Relaxed structures from a DFT study of the reaction O-H* + Ti(NEt2)4 → O-Ti(NEt2)3* + HNEt2 (first ligand exchange) on hydroxylated anatase TiO2(001), with 4.7 terminal OH per nm²

They can include metastable forms and reference structures, such as a clean host or a free molecule. Learned potentials proposed many of the starting structures, and made any amorphous part.

A molecule (C16H40N4Ti), relaxed in r2SCAN+rVV10:
61
C16H40N4Ti
Ti -0.089 -0.061 -0.031
C 3.072 0.819 -2.365
C 1.764 1.461 -1.907
N 0.681 0.518 -1.697
C 0.253 -0.213 -2.881
C -0.316 0.669 -3.99
H 3.384 0.045 -1.659
H 3.863 1.568 -2.427
H 2.977 0.358 -3.349
H 1.471 2.235 -2.632
H 1.941 1.981 -0.962
H -0.509 -0.94 -2.571
H 1.075 -0.815 -3.297
H -1.113 1.31 -3.609
H 0.454 1.312 -4.421
H -0.719 0.053 -4.796
C -0.095 2.865 2.61
C 0.576 2.275 1.372
N 0.784 0.834 1.413
C 1.582 0.334 2.514
C 3.019 0.851 2.519
H 0.537 2.766 3.493
H -1.044 2.367 2.812
H -0.29 3.929 2.461
H 1.526 2.803 1.195
H -0.048 2.498 0.494
H 1.111 0.573 3.479
H 1.589 -0.756 2.444
H 3.06 1.931 2.675
H 3.507 0.629 1.567
H 3.592 0.38 3.319
C 1.977 -3.125 -1.106
C 1.621 -2.332 0.149
N 0.223 -1.93 0.224
C -0.694 -2.992 0.597
C -0.774 -3.206 2.108
H 1.377 -4.032 -1.189
H 3.029 -3.422 -1.09
H 1.803 -2.52 -1.995
H 2.246 -1.43 0.181
H 1.897 -2.912 1.043
H -0.407 -3.935 0.112
H -1.687 -2.739 0.215
H 0.203 -3.458 2.524
H -1.463 -4.018 2.355
H -1.122 -2.295 2.6
C -3.746 -0.69 1.52
C -2.658 0.357 1.293
N -1.987 0.25 0.003
C -2.798 0.676 -1.127
C -2.832 2.192 -1.311
H -4.545 -0.613 0.782
H -4.196 -0.56 2.507
H -3.329 -1.697 1.463
H -3.092 1.361 1.426
H -1.901 0.249 2.078
H -2.404 0.217 -2.038
H -3.823 0.297 -1.024
H -3.473 2.471 -2.151
H -3.215 2.692 -0.419
H -1.825 2.565 -1.506

A slab (C16H52N4O78Ti37), relaxed in r2SCAN+rVV10 with the first 63 atoms held:
187
Lattice="11.3252 0 0 0 11.3252 0 0 0 32.5" pbc="T T F"
H 8.209 0.358 6
H 1.219 0.565 6.51
H 5.074 3.08 6.616
O 7.602 0.597 6.709
H 11.316 2.146 6.725
O 0.296 0.587 6.818
O 3.492 0.589 6.821
H 3.692 1.567 6.768
H 7.426 2.144 6.76
O 11.254 3.138 6.787
O 4.137 3.077 6.883
O 7.269 3.125 6.881
O 0.017 5.879 7.621
O 3.733 5.895 7.627
O 7.56 5.909 7.598
O 11.28 9.149 7.622
O 3.805 9.166 7.598
O 7.571 9.197 7.658
Ti 11.31 4.165 8.206
Ti 3.755 10.856 8.22
Ti 7.536 10.867 8.233
Ti 3.772 4.221 8.28
Ti 7.527 4.213 8.252
Ti 11.322 10.812 8.269
Ti -0.001 7.499 8.414
Ti 3.772 7.538 8.405
Ti 7.549 7.511 8.417
O 5.666 11.151 8.643
O 1.909 3.917 8.657
O 9.411 4.004 8.693
O 9.453 11.131 8.65
O 5.644 4.198 8.778
O 5.663 7.532 8.775
O 9.434 7.519 8.785
O 1.884 7.566 8.78
O 1.871 10.9 8.752
O 3.765 3.738 10.233
O 7.541 3.722 10.218
O 11.323 3.737 10.187
O 7.551 11.246 10.197
O 11.315 11.25 10.237
O 3.781 11.277 10.204
O 3.774 7.502 10.328
O 7.546 7.479 10.333
O 11.324 7.494 10.337
Ti 1.874 3.714 10.639
Ti 9.431 3.734 10.633
Ti 5.655 11.305 10.639
Ti 9.438 11.298 10.65
Ti 5.659 3.75 10.664
Ti 1.887 7.501 10.727
Ti 5.658 7.518 10.728
Ti 9.437 7.509 10.728
Ti 1.89 11.271 10.658
O 1.876 1.839 11.058
O 5.665 1.846 11.06
O 9.434 1.844 11.06
O 1.883 5.615 11.093
O 5.657 5.631 11.125
O 9.435 5.617 11.103
O 1.894 9.389 11.119
O 5.66 9.404 11.093
O 9.427 9.398 11.096
O 1.887 11.291 12.649
O 5.645 11.286 12.609
O 9.448 11.296 12.636
O 1.888 3.727 12.676
O 5.67 3.73 12.691
O 9.416 3.73 12.681
O 1.867 7.51 12.674
O 5.665 7.515 12.697
O 9.442 7.509 12.686
Ti 1.873 9.411 13.04
Ti 5.656 9.412 13.023
Ti 9.448 9.416 13.028
Ti 5.656 1.836 13.075
Ti 1.872 1.85 13.113
Ti 9.456 1.864 13.101
Ti 1.872 5.604 13.096
Ti 5.668 5.593 13.121
Ti 9.434 5.599 13.126
O 3.768 9.409 13.427
O 7.549 9.421 13.409
O 11.324 9.429 13.44
O 7.549 1.819 13.504
O 3.777 1.859 13.526
O 11.319 1.868 13.542
O 3.779 5.641 13.534
O 11.319 5.599 13.547
O 7.538 5.631 13.585
O 5.672 1.435 14.979
O 1.892 5.995 15.007
O 1.885 9.383 15
O 5.662 9.408 14.971
O 9.431 9.368 14.976
O 1.911 1.562 15.052
O 9.4 1.622 15.077
O 5.631 5.748 15.135
O 9.446 5.861 15.076
Ti 3.772 9.39 15.339
Ti 7.548 9.367 15.319
Ti 7.548 1.352 15.446
Ti 11.319 9.398 15.379
Ti 3.788 1.372 15.485
Ti 0.005 6.073 15.526
Ti 3.772 6.074 15.482
Ti 0.001 1.402 15.568
Ti 7.555 6.031 15.567
O 3.809 7.749 16.142
O 7.516 7.741 16.14
O 7.566 11.01 16.121
O 11.315 7.761 16.191
O 3.777 11.014 16.155
O 11.301 10.994 16.219
O 4.024 2.433 16.911
O 0.04 2.45 16.903
O 7.222 2.456 16.909
H 3.832 3.415 16.948
H 0.112 3.95 16.901
O 3.404 4.932 16.905
O 0.203 4.969 16.905
H 7.579 4.037 17.041
O 7.635 5.028 17.027
H 6.267 2.492 17.099
H 2.446 4.906 17.079
H 8.586 9.433 17.812
H 10.324 9.277 18.013
H 2.029 10.208 17.954
H 1.565 0.496 18.376
H 7.903 0.365 18.46
H 3.976 0.336 18.599
H 11.266 2.047 18.56
H 2.133 3.066 18.63
H 9.214 7.191 18.637
C 9.38 9.333 18.557
H 0.782 7.833 18.828
H 2.514 8.157 18.834
C 1.974 10.896 18.805
H 9.117 2.63 18.864
H 10.2 3.987 19.043
H 1.16 4.435 19.181
C 9.189 8.035 19.331
H 6.675 9.705 19.252
N 9.402 10.541 19.373
C 3.371 11.157 19.352
C 8.146 11.284 19.449
C 9.862 3.068 19.531
C 1.728 3.565 19.512
C 1.647 7.985 19.475
N 11.001 2.104 19.573
H 3.87 10.223 19.618
N 1.042 10.386 19.807
H 8.236 8.011 19.86
H 1.83 7.061 20.029
C 6.952 10.487 19.961
H 8.303 0.829 20.104
H 2.567 3.909 20.119
H 9.991 7.903 20.061
H 6.093 11.15 20.07
Ti 10.836 0.069 20.208
H 3.334 0.46 20.248
C 0.865 2.608 20.315
C 1.421 9.136 20.453
H 1.473 1.742 20.608
H 8.343 3.953 20.739
C 9.258 3.378 20.887
H 7.159 10.018 20.925
H 2.327 9.28 21.06
H 0.512 3.062 21.241
H 0.621 8.872 21.153
H 9.013 2.47 21.443
H 9.922 3.979 21.51
N 10.533 0.06 22.094
H 8.452 0.062 22.162
H 9.15 9.001 22.179
H 1.277 0.108 22.335
C 9.291 11.067 22.785
C 0.381 0.094 22.965
C 9.135 9.583 23.102
H 0.374 2.227 23.354
H 8.189 9.395 23.614
H 0.447 10.491 23.552
H 9.216 0.328 23.711
H 9.938 9.223 23.748
C 0.421 1.291 23.912
H 1.346 1.281 24.492
H 10.915 1.279 24.618

A slab (C16H52N4O78Ti37), relaxed in r2SCAN+rVV10 with the first 63 atoms held:
187
Lattice="11.3252 0 0 0 11.3252 0 0 0 32.5" pbc="T T F"
H 8.209 0.358 6
H 1.219 0.565 6.51
H 5.074 3.08 6.616
O 7.602 0.597 6.709
H 11.316 2.146 6.725
O 0.296 0.587 6.818
O 3.492 0.589 6.821
H 3.692 1.567 6.768
H 7.426 2.144 6.76
O 11.254 3.138 6.787
O 4.137 3.077 6.883
O 7.269 3.125 6.881
O 0.017 5.879 7.621
O 3.733 5.895 7.627
O 7.56 5.909 7.598
O 11.28 9.149 7.622
O 3.805 9.166 7.598
O 7.571 9.197 7.658
Ti 11.31 4.165 8.206
Ti 3.755 10.856 8.22
Ti 7.536 10.867 8.233
Ti 3.772 4.221 8.28
Ti 7.527 4.213 8.252
Ti 11.322 10.812 8.269
Ti -0.001 7.499 8.414
Ti 3.772 7.538 8.405
Ti 7.549 7.511 8.417
O 5.666 11.151 8.643
O 1.909 3.917 8.657
O 9.411 4.004 8.693
O 9.453 11.131 8.65
O 5.644 4.198 8.778
O 5.663 7.532 8.775
O 9.434 7.519 8.785
O 1.884 7.566 8.78
O 1.871 10.9 8.752
O 3.765 3.738 10.233
O 7.541 3.722 10.218
O 11.323 3.737 10.187
O 7.551 11.246 10.197
O 11.315 11.25 10.237
O 3.781 11.277 10.204
O 3.774 7.502 10.328
O 7.546 7.479 10.333
O 11.324 7.494 10.337
Ti 1.874 3.714 10.639
Ti 9.431 3.734 10.633
Ti 5.655 11.305 10.639
Ti 9.438 11.298 10.65
Ti 5.659 3.75 10.664
Ti 1.887 7.501 10.727
Ti 5.658 7.518 10.728
Ti 9.437 7.509 10.728
Ti 1.89 11.271 10.658
O 1.876 1.839 11.058
O 5.665 1.846 11.06
O 9.434 1.844 11.06
O 1.883 5.615 11.093
O 5.657 5.631 11.125
O 9.435 5.617 11.103
O 1.894 9.389 11.119
O 5.66 9.404 11.093
O 9.427 9.398 11.096
O 5.652 11.283 12.6
O 9.431 11.3 12.639
O 1.875 3.725 12.672
O 5.654 3.731 12.694
O 9.441 3.734 12.682
O 1.885 7.501 12.695
O 5.659 7.515 12.7
O 9.422 7.518 12.674
O 1.894 11.292 12.65
Ti 1.881 9.408 13.038
Ti 5.659 9.41 13.03
Ti 9.429 9.421 13.028
Ti 1.888 1.844 13.109
Ti 5.657 1.828 13.071
Ti 9.445 1.869 13.098
Ti 1.873 5.588 13.105
Ti 5.663 5.59 13.124
Ti 9.425 5.612 13.102
O 3.772 9.431 13.433
O 7.542 9.429 13.431
O 11.318 9.433 13.423
O 7.551 1.84 13.499
O 3.776 1.861 13.521
O 11.323 5.64 13.524
O 11.321 1.833 13.552
O 3.764 5.646 13.563
O 7.535 5.62 13.567
O 5.673 1.355 14.949
O 9.447 5.97 15.022
O 1.88 9.397 14.986
O 5.656 9.409 14.989
O 9.433 9.363 14.977
O 1.908 1.607 15.056
O 9.408 1.682 15.076
O 1.858 5.777 15.106
O 5.647 5.752 15.134
Ti 3.769 9.397 15.345
Ti 11.316 9.427 15.343
Ti 7.546 1.373 15.446
Ti 7.545 9.386 15.352
Ti 0.005 1.435 15.533
Ti 3.796 1.369 15.484
Ti 3.778 6.039 15.515
Ti 7.561 6.057 15.548
Ti 11.319 6.103 15.49
O 3.753 7.713 16.101
O 0.023 7.769 16.124
O 7.608 11.032 16.127
O 11.298 11.054 16.134
O 7.517 7.752 16.154
O 3.742 11.008 16.156
O 7.159 2.545 16.81
O 0.038 2.48 16.944
O 4.095 2.453 16.853
H 3.912 3.434 16.961
H 11.311 3.474 17.015
H 7.613 4.047 16.994
O 3.669 4.956 17.017
O 7.807 5.027 16.976
O 11.066 5.031 16.981
H 6.225 2.524 17.094
H 10.155 5.073 17.32
H 2.944 5.087 17.641
H 6.139 0.257 18.029
H 5.363 9.224 18.176
H 2.402 0.232 18.344
H 4.505 0.15 18.644
H 2.072 2.985 18.624
H 5.646 6.129 18.596
H 8.329 0.402 18.678
H 0.883 1.023 18.76
C 5.544 11.259 18.895
H 5.309 3.734 18.995
C 1.657 0.352 19.134
C 5.724 9.752 19.064
H 6.772 9.475 19.199
H 8.189 2.057 19.276
H 1.194 10.705 19.318
H 6.958 4.185 19.386
C 8.333 1.018 19.58
H 3.042 4.067 19.634
C 5.537 5.778 19.623
C 2.349 3.219 19.664
C 5.916 4.301 19.717
H 4.504 5.939 19.943
H 5.161 9.385 19.926
H 9.318 0.924 20.042
H 0.659 4.536 19.967
N 5.88 0.718 20.068
N 3.063 2.106 20.257
H 6.183 6.393 20.253
C 2.289 0.879 20.419
H 0.325 2.86 20.389
C 1.089 3.64 20.42
C 7.245 0.587 20.56
H 2.961 0.115 20.832
H 7.435 10.876 20.88
Ti 4.825 2.005 21.016
N 5.71 3.713 21.034
H 8.236 5.004 21.069
H 1.496 1.013 21.172
H 7.33 1.192 21.472
H 1.318 3.855 21.466
H 8.344 3.379 21.752
C 7.952 4.385 21.922
C 6.436 4.35 22.118
H 6.075 5.377 22.274
H 5.783 10.96 22.699
N 4.734 1.404 22.83
H 8.438 4.799 22.807
H 6.207 3.8 23.034
H 3.609 3.13 23.06
H 2.057 1.18 23.449
C 5.291 0.23 23.472
C 3.915 2.268 23.669
H 4.493 10.919 23.882
H 7.102 1.174 24.193
C 2.668 1.605 24.247
H 4.514 2.692 24.489
C 6.294 0.549 24.579
H 2.067 2.337 24.79
H 2.922 0.806 24.944
H 6.728 10.954 24.976
H 5.825 1.078 25.411

A slab (C16H52N4O78Ti37), relaxed in r2SCAN+rVV10 with the first 63 atoms held:
187
Lattice="11.3252 0 0 0 11.3252 0 0 0 32.5" pbc="T T F"
H 8.209 0.358 6
H 1.219 0.565 6.51
H 5.074 3.08 6.616
O 7.602 0.597 6.709
H 11.316 2.146 6.725
O 0.296 0.587 6.818
O 3.492 0.589 6.821
H 3.692 1.567 6.768
H 7.426 2.144 6.76
O 11.254 3.138 6.787
O 4.137 3.077 6.883
O 7.269 3.125 6.881
O 0.017 5.879 7.621
O 3.733 5.895 7.627
O 7.56 5.909 7.598
O 11.28 9.149 7.622
O 3.805 9.166 7.598
O 7.571 9.197 7.658
Ti 11.31 4.165 8.206
Ti 3.755 10.856 8.22
Ti 7.536 10.867 8.233
Ti 3.772 4.221 8.28
Ti 7.527 4.213 8.252
Ti 11.322 10.812 8.269
Ti -0.001 7.499 8.414
Ti 3.772 7.538 8.405
Ti 7.549 7.511 8.417
O 5.666 11.151 8.643
O 1.909 3.917 8.657
O 9.411 4.004 8.693
O 9.453 11.131 8.65
O 5.644 4.198 8.778
O 5.663 7.532 8.775
O 9.434 7.519 8.785
O 1.884 7.566 8.78
O 1.871 10.9 8.752
O 3.765 3.738 10.233
O 7.541 3.722 10.218
O 11.323 3.737 10.187
O 7.551 11.246 10.197
O 11.315 11.25 10.237
O 3.781 11.277 10.204
O 3.774 7.502 10.328
O 7.546 7.479 10.333
O 11.324 7.494 10.337
Ti 1.874 3.714 10.639
Ti 9.431 3.734 10.633
Ti 5.655 11.305 10.639
Ti 9.438 11.298 10.65
Ti 5.659 3.75 10.664
Ti 1.887 7.501 10.727
Ti 5.658 7.518 10.728
Ti 9.437 7.509 10.728
Ti 1.89 11.271 10.658
O 1.876 1.839 11.058
O 5.665 1.846 11.06
O 9.434 1.844 11.06
O 1.883 5.615 11.093
O 5.657 5.631 11.125
O 9.435 5.617 11.103
O 1.894 9.389 11.119
O 5.66 9.404 11.093
O 9.427 9.398 11.096
O 5.664 11.299 12.63
O 9.415 11.281 12.609
O 1.887 3.721 12.671
O 5.647 3.725 12.692
O 9.436 3.717 12.685
O 1.879 7.516 12.66
O 5.669 7.52 12.694
O 9.426 7.503 12.696
O 1.898 11.294 12.657
Ti 1.887 9.415 13.035
Ti 5.673 9.418 13.033
Ti 9.417 9.402 13.031
Ti 9.425 1.835 13.076
Ti 1.897 1.862 13.104
Ti 5.659 1.85 13.113
Ti 1.884 5.613 13.079
Ti 5.683 5.6 13.125
Ti 9.407 5.58 13.134
O 3.776 9.405 13.426
O 7.547 9.399 13.443
O 11.318 9.403 13.423
O 0.005 1.809 13.512
O 7.544 1.847 13.53
O 3.772 5.608 13.523
O 11.322 5.581 13.536
O 3.765 1.822 13.568
O 7.541 5.582 13.574
O 9.443 1.425 14.971
O 1.891 6.132 14.951
O 1.882 9.412 14.987
O 5.663 9.465 14.986
O 9.434 9.474 14.984
O 5.675 1.621 15.066
O 1.856 1.735 15.109
O 9.459 5.848 15.098
O 5.618 5.899 15.097
Ti 3.773 9.445 15.339
Ti 11.317 9.416 15.333
Ti 3.758 6.137 15.449
Ti 7.547 9.43 15.388
Ti 7.563 1.422 15.509
Ti 11.317 1.402 15.462
Ti 0.018 6.093 15.464
Ti 3.78 1.448 15.56
Ti 7.539 6.088 15.613
O 3.791 7.814 16.141
O 11.277 7.782 16.133
O 0.042 11.065 16.141
O 7.573 7.841 16.238
O 3.747 11.073 16.159
O 7.547 11.07 16.207
O 7.835 2.581 16.836
O 0.383 4.992 16.847
O 3.351 4.979 16.826
O 10.89 2.561 16.857
H 7.65 3.586 16.898
H 0.089 4.034 16.894
O 3.851 2.447 17.017
H 9.92 2.62 16.972
H 3.768 3.439 17.027
H 2.382 4.926 16.962
O 7.498 5.085 16.976
H 9.726 9.783 17.836
H 5.372 9.06 17.877
H 9.767 5.994 18.113
H 0.783 8.829 18.188
H 9.825 8.103 18.297
H 6.837 9.942 18.28
H 3.977 7.348 18.431
H 5.303 6.197 18.48
H 4.898 0.063 18.651
H 9.834 0.524 18.684
C 10.015 9.122 18.665
C 5.937 9.503 18.708
H 9.585 4.411 18.812
H 7.694 5.819 18.761
H 8.107 0.475 19.041
C 0.179 9.291 18.968
H 0.451 10.346 19.026
C 9.63 5.476 19.06
C 4.586 6.742 19.099
H 7.679 3.203 19.241
H 6.171 4.088 19.392
C 5.114 10.6 19.374
C 9.1 0.512 19.492
H 0.386 5.451 19.491
N 8.301 5.895 19.597
H 3.932 6.012 19.58
N 6.357 8.444 19.614
H 4.157 10.227 19.747
N 9.169 9.366 19.827
C 7.047 3.744 19.944
H 0.436 8.819 19.92
H 9.197 1.455 20.035
C 10.791 5.761 19.987
C 5.294 7.59 20.144
H 10.879 6.829 20.203
H 5.667 11.036 20.211
Ti 8.02 7.957 20.294
C 9.326 10.672 20.451
C 7.775 4.908 20.594
H 6.713 3.041 20.71
H 4.563 8.204 20.689
H 10.717 5.22 20.933
H 5.738 6.936 20.906
H 10.33 10.759 20.892
H 8.625 4.562 21.187
H 7.11 5.43 21.286
H 8.612 10.728 21.278
H 9.627 7.112 22.042
N 7.793 8.076 22.168
H 6.015 9.09 22.367
C 8.968 7.524 22.824
C 6.787 8.676 23.019
H 10.059 9.381 23.032
H 8.7 6.658 23.447
H 5.721 6.846 23.486
C 9.774 8.525 23.646
H 7.209 9.528 23.571
C 6.155 7.701 24.009
H 10.681 8.056 24.03
H 9.202 8.891 24.5
H 5.361 8.196 24.572
H 6.884 7.324 24.729

A slab (C16H52N4O78Ti37), relaxed in r2SCAN+rVV10 with the first 63 atoms held:
187
Lattice="11.3252 0 0 0 11.3252 0 0 0 32.5" pbc="T T F"
H 8.209 0.358 6
H 1.219 0.565 6.51
H 5.074 3.08 6.616
O 7.602 0.597 6.709
H 11.316 2.146 6.725
O 0.296 0.587 6.818
O 3.492 0.589 6.821
H 3.692 1.567 6.768
H 7.426 2.144 6.76
O 11.254 3.138 6.788
O 4.137 3.077 6.883
O 7.269 3.125 6.881
O 0.017 5.879 7.621
O 3.733 5.895 7.627
O 7.56 5.909 7.598
O 11.28 9.149 7.622
O 3.805 9.166 7.598
O 7.571 9.197 7.658
Ti 11.31 4.165 8.206
Ti 3.755 10.856 8.22
Ti 7.536 10.867 8.233
Ti 3.772 4.221 8.28
Ti 7.527 4.213 8.252
Ti 11.322 10.812 8.269
Ti -0.001 7.499 8.414
Ti 3.772 7.538 8.405
Ti 7.549 7.511 8.417
O 9.453 11.131 8.65
O 5.666 11.151 8.643
O 1.91 3.917 8.657
O 9.411 4.004 8.693
O 5.644 4.198 8.778
O 5.663 7.532 8.775
O 9.434 7.519 8.785
O 1.884 7.566 8.78
O 1.871 10.9 8.752
O 3.765 3.738 10.233
O 7.541 3.722 10.218
O 11.323 3.737 10.187
O 7.551 11.246 10.197
O 11.315 11.25 10.237
O 3.781 11.277 10.204
O 3.774 7.502 10.328
O 7.546 7.479 10.333
O 11.324 7.494 10.337
Ti 1.874 3.714 10.639
Ti 9.431 3.734 10.633
Ti 5.655 11.305 10.639
Ti 9.438 11.298 10.65
Ti 5.659 3.75 10.664
Ti 1.887 7.501 10.727
Ti 5.658 7.518 10.728
Ti 9.437 7.51 10.728
Ti 1.89 11.271 10.658
O 1.876 1.839 11.058
O 5.665 1.846 11.06
O 9.434 1.844 11.06
O 1.883 5.615 11.093
O 5.657 5.632 11.125
O 9.435 5.617 11.103
O 1.894 9.389 11.119
O 5.66 9.404 11.093
O 9.427 9.398 11.096
O 5.644 11.287 12.61
O 9.452 11.296 12.638
O 1.883 3.725 12.678
O 5.666 3.727 12.691
O 9.418 3.728 12.68
O 1.867 7.512 12.67
O 5.662 7.515 12.697
O 9.437 7.509 12.686
O 1.877 11.291 12.651
Ti 1.871 9.411 13.04
Ti 5.652 9.411 13.024
Ti 9.445 9.415 13.03
Ti 1.867 1.849 13.119
Ti 5.653 1.834 13.08
Ti 9.458 1.861 13.107
Ti 1.87 5.605 13.09
Ti 5.667 5.59 13.119
Ti 9.429 5.597 13.12
O 3.764 9.412 13.428
O 7.547 9.419 13.409
O 11.321 9.416 13.443
O 7.552 1.818 13.509
O 3.772 1.852 13.531
O 3.775 5.639 13.524
O 11.316 5.601 13.539
O 11.317 1.868 13.557
O 7.536 5.623 13.578
O 5.67 1.45 14.983
O 1.889 6.032 14.99
O 1.883 9.388 15.003
O 5.658 9.416 14.968
O 9.428 9.373 14.98
O 1.907 1.568 15.064
O 9.401 1.63 15.092
O 5.626 5.745 15.125
O 9.444 5.862 15.071
Ti 3.77 9.397 15.343
Ti 7.542 9.366 15.318
Ti 11.318 9.394 15.381
Ti 3.787 1.376 15.494
Ti 7.548 1.357 15.453
Ti 0.001 6.081 15.507
Ti 3.769 6.086 15.465
Ti 0.002 1.405 15.594
Ti 7.551 6.021 15.56
O 7.503 7.731 16.117
O 3.816 7.756 16.139
O 7.555 11.012 16.111
O 11.301 7.765 16.202
O 3.781 11.018 16.168
O 11.299 10.989 16.228
O 0.222 4.941 16.849
O 0.043 2.435 16.947
O 4.02 2.443 16.914
O 7.222 2.451 16.926
H 3.83 3.427 16.931
H 0.12 3.92 16.866
O 3.384 4.928 16.865
H 7.559 4.027 17.035
H 2.421 4.886 17.009
O 7.625 5.018 17.02
H 6.268 2.478 17.127
H 9.015 9.049 17.745
H 2.107 10.808 17.976
H 8.359 0.22 18.301
H 10.042 11.097 18.319
H 1.664 1.086 18.444
H 0.414 9.24 18.535
H 9.296 2.979 18.649
H 0.067 2.412 18.713
C 8.707 9.45 18.71
H 4.065 0.711 18.788
H 2.261 3.45 18.811
H 7.631 9.293 18.807
C 9.086 10.924 18.834
C 2.001 0.126 18.856
H 10.245 4.421 18.947
H 1.233 4.876 19.011
H 2.779 8.777 19.155
C 9.883 3.497 19.409
C 3.354 0.333 19.523
C 1.773 4.094 19.546
H 9.205 8.849 19.473
H 6.47 11.312 19.545
C 0.75 9.45 19.562
N 11.061 2.617 19.685
N 0.965 10.883 19.729
H 1.701 7.531 19.765
C 1.97 8.585 19.861
H 3.741 10.729 19.944
H 2.555 4.56 20.149
N 9.215 0.06 20.22
H 6.924 1.547 20.223
H 11.256 9.152 20.225
H 3.285 1.066 20.331
H 8.214 4.461 20.302
C 0.847 3.281 20.426
C 6.776 0.492 20.462
Ti 10.968 0.656 20.509
C 9.024 3.8 20.615
H 1.425 2.501 20.94
H 2.342 8.763 20.873
H 8.576 2.89 21.02
C 8.041 11.197 21.05
H 5.953 0.409 21.174
H 0.398 3.891 21.214
H 7.866 10.124 21.218
H 9.573 4.309 21.411
H 8.248 0.308 22.031
H 2.61 11.275 22.234
N 11.243 0.593 22.383
H 9.851 2.123 22.556
H 0.567 9.945 22.596
C 0.679 10.907 23.109
C 10.467 1.498 23.212
C 2.167 11.216 23.229
H 0.696 2.981 23.53
H 2.34 0.839 23.739
H 9.763 0.926 23.837
H 2.678 10.427 23.784
C 11.3 2.407 24.114
H 0.238 10.777 24.107
H 10.651 3.105 24.648
H 0.524 1.828 24.857

A slab (C12H41N3O78Ti37), relaxed in r2SCAN+rVV10 with the first 63 atoms held:
171
Lattice="11.3252 0 0 0 11.3252 0 0 0 32.5" pbc="T T F"
H 8.209 0.358 6
H 1.219 0.565 6.51
H 5.074 3.08 6.616
O 7.602 0.597 6.709
H 11.316 2.146 6.725
O 0.296 0.587 6.818
O 3.492 0.589 6.821
H 3.692 1.567 6.768
H 7.426 2.144 6.76
O 11.254 3.138 6.787
O 4.137 3.077 6.883
O 7.269 3.125 6.881
O 0.017 5.879 7.621
O 3.733 5.895 7.627
O 7.56 5.909 7.598
O 11.28 9.149 7.622
O 3.805 9.166 7.598
O 7.571 9.197 7.658
Ti 11.31 4.165 8.206
Ti 3.755 10.856 8.22
Ti 7.536 10.867 8.233
Ti 3.772 4.221 8.28
Ti 7.527 4.213 8.252
Ti 11.322 10.812 8.269
Ti -0.001 7.499 8.414
Ti 3.772 7.538 8.405
Ti 7.549 7.511 8.417
O 5.666 11.151 8.643
O 1.909 3.917 8.657
O 9.411 4.004 8.693
O 9.453 11.131 8.65
O 5.644 4.198 8.778
O 5.663 7.532 8.775
O 9.434 7.519 8.785
O 1.884 7.566 8.78
O 1.871 10.9 8.752
O 3.765 3.738 10.233
O 7.541 3.722 10.218
O 11.323 3.737 10.187
O 7.551 11.246 10.197
O 11.315 11.25 10.237
O 3.781 11.277 10.204
O 3.774 7.502 10.328
O 7.546 7.479 10.333
O 11.324 7.494 10.337
Ti 1.874 3.714 10.639
Ti 9.431 3.734 10.633
Ti 5.655 11.305 10.639
Ti 9.438 11.298 10.65
Ti 5.659 3.75 10.664
Ti 1.887 7.501 10.727
Ti 5.658 7.518 10.728
Ti 9.437 7.509 10.728
Ti 1.89 11.271 10.658
O 1.876 1.839 11.058
O 5.665 1.846 11.06
O 9.434 1.844 11.06
O 1.883 5.615 11.093
O 5.657 5.631 11.125
O 9.435 5.617 11.103
O 1.894 9.389 11.119
O 5.66 9.404 11.093
O 9.427 9.398 11.096
O 5.646 11.3 12.626
O 9.441 11.279 12.602
O 1.882 3.727 12.673
O 5.655 3.729 12.691
O 9.427 3.721 12.684
O 1.872 7.515 12.662
O 5.678 7.52 12.698
O 9.416 7.502 12.7
O 1.889 11.295 12.658
Ti 1.881 9.417 13.039
Ti 5.663 9.419 13.033
Ti 9.43 9.401 13.032
Ti 5.651 1.848 13.106
Ti 9.438 1.83 13.069
Ti 1.894 1.864 13.107
Ti 1.876 5.617 13.086
Ti 5.674 5.598 13.124
Ti 9.412 5.577 13.134
O 3.772 9.412 13.424
O 11.317 9.403 13.434
O 7.549 9.452 13.434
O 0.005 1.831 13.511
O 7.548 1.839 13.509
O 3.774 5.623 13.517
O 11.305 5.598 13.55
O 3.764 1.837 13.563
O 7.539 5.605 13.591
O 9.447 1.36 14.946
O 5.679 1.601 15.049
O 1.887 6.099 14.958
O 1.884 9.39 14.987
O 5.661 9.443 14.979
O 9.432 9.433 14.988
O 1.856 1.7 15.1
O 5.626 5.817 15.113
O 9.436 5.777 15.135
Ti 3.771 9.433 15.342
Ti 7.548 9.433 15.36
Ti 11.321 9.394 15.356
Ti 7.565 1.398 15.462
Ti 11.313 1.375 15.464
Ti 0.011 6.07 15.497
Ti 3.756 6.116 15.457
Ti 3.78 1.437 15.555
Ti 7.536 6.049 15.607
O 3.803 7.79 16.12
O 7.537 7.767 16.129
O 0.043 11.039 16.146
O 11.287 7.762 16.154
O 7.528 11.05 16.182
O 3.754 11.061 16.152
O 7.87 2.598 16.74
O 10.887 2.547 16.828
O 0.402 4.959 16.849
O 3.353 4.978 16.847
H 7.646 3.56 16.894
H 0.106 4.002 16.907
O 3.863 2.459 16.989
H 9.926 2.602 16.997
H 3.757 3.45 17.012
H 2.388 4.934 17.022
O 7.421 5.112 17.115
H 10.029 6.909 18.079
H 5.913 7.358 18.081
H 4.262 6.845 18.326
H 9.744 5.249 18.551
H 7.807 9.082 18.57
H 9.571 9.069 18.689
H 7.82 1.307 18.844
H 5.98 3.099 18.795
C 5.161 7.161 18.861
H 4.589 9.238 18.869
C 9.847 6.269 18.952
H 6.175 0.739 19.147
Ti 7.285 5.386 19.06
H 0.592 5.87 19.326
C 8.646 9.099 19.27
C 6.985 1.356 19.542
H 3.563 4.262 19.614
N 8.588 6.628 19.598
C 4.867 8.467 19.592
C 6.496 2.79 19.716
N 5.652 6.068 19.696
H 2.858 5.874 19.757
H 8.621 10.048 19.808
C 11.07 6.302 19.858
N 7.548 3.772 20.001
H 0.009 7.324 20.138
H 5.735 8.824 20.149
C 8.551 7.926 20.243
C 3.425 5.109 20.289
H 4.035 8.356 20.289
H 7.298 0.925 20.495
H 5.728 2.809 20.503
H 8.976 2.477 20.834
C 4.77 5.643 20.768
H 10.904 5.73 20.774
H 7.618 7.984 20.805
H 9.362 7.997 20.98
C 8.474 3.426 21.063
H 9.249 4.194 21.085
H 2.823 4.782 21.14
H 5.293 4.87 21.336
H 4.604 6.477 21.464
C 7.816 3.335 22.437
H 7.046 2.563 22.464
H 7.353 4.288 22.701
H 8.559 3.09 23.199
